Computed values

ωB97X-D3(BJ) predicts that gaseous LaEtCl2 (name: dichloro(ethyl)lanthanum) has a zero-point energy of 1.753 eV.